| Crystal | Case | Method | Remark | Result |
|---|---|---|---|---|
| conversion of adsorbed CH3C(O)2CHC(CH3)O and adsorbed oxygen into adsorbed CH3C(O)2CHC(CH2)O and adsorbed OH on Rh(211) | - | optB88-vdW//rev-vdW-DF2 | the same calculation in rev-vdW-DF2 missed its lab check | activation barrier from the separately adsorbed reactants 0.98 eV |
| AlMe2Cl adsorbed on bare monoclinic HfO2(001) | adsorbed without dissociation, 0.95/nm² | r2SCAN+rVV10 | the surface is metastable, as it has a lower form; a bond of the surface opens | net Bader charge on the adsorbate 0.14 e; vacuum level shift on adsorption 0.29 eV |
| gaseous TiF3(NMe2) | name: (dimethylamido)trifluorotitanium | binary-encounter-Bethe (BEB) theory on Hartree-Fock orbitals with an ωB97M-V threshold | not checked against measurements; Hartree-Fock's electronic state may differ from DFT's | total electron-impact ionization cross section at 10 eV 0.0675 Å²; total electron-impact ionization cross section at 12 eV 0.321 Å²; total electron-impact ionization cross section at 15 eV 0.734 Å²; total electron-impact ionization cross section at 20 eV 2.45 Å²; total electron-impact ionization cross section at 30 eV 6.40 Å²; total electron-impact ionization cross section at 50 eV 10.4 Å² |
| methylated a-SiO2 slab modeling SiOCH, bearing 2.8 Si-CH3 groups and 1.4 OH groups per nm² | reaction [C4H7O2]* + Ru(EtCp)2 → EtCp* + [C4H7O2]Ru(EtCp) (Ru(EtCp)2 = bis(ethylcyclopentadienyl)ruthenium) at a full inhibitor layer of butanoic acid (bound by nPrCOOH + OH* → C4H7O2* + H2O; 0.7 per nm²), lateral cell area: 1.45 nm² | rev-vdW-DF2//r2SCAN+rVV10 | not checked against measurements; one patch of a glass that a learned potential made; the slab may have a lower form | reaction energy (from the separated reactants to the separated products) 2.80 eV |